Simulation summary

crystal  space group  theory  remark  top zone-centre optical mode [cm⁻¹]
C$_{18}$F$_{12}$  No. 15  rVV10  without LO-TO splitting  1611
lead zinc tin selenide Pb$_2$Zn$_2$SnSe$_5$  No. 160  PET-MAD-S 1.6 (machine-learned potential)  doubtful: it relaxed to a cell whose proportions differ from the given one's by over 8%; without LO-TO splitting  207
zinc-blende SnC  -  DFT (PBEsol)  without LO-TO splitting  552
Al6In2N  Fm-3m  PET-OMat-S (machine-learned potential)  without LO-TO splitting  266
PtAgCu$_2$Al$_6$ intermetallic  No. 156  EAM (force field)  without LO-TO splitting  301
NbCu$_4$ intermetallic  No. 87  DFT (PBEsol)  without LO-TO splitting  249
CaYCu$_4$ intermetallic  No. 216  DFT (r2SCAN)  without LO-TO splitting  214
Ag$_5$Sn$_4$ intermetallic  No. 139  PET-OMAD-S (machine-learned potential)  without LO-TO splitting  142